DFT results

At the r2SCAN level, Ta4Nb3W (P4/mmm, no. 123) (ε_[100] = +1.6%, uniaxial) shows a length of lattice vector c of 13.12 Å, a density ρ of 13.83 g/cc, an average nearest-neighbor distance of 2.836 Å, a shortest W nearest-neighbour distance of 2.810 Å, a longest W–X distance (X = first-shell neighbor) of 2.810 Å and an average transverse strain of -0.579 %.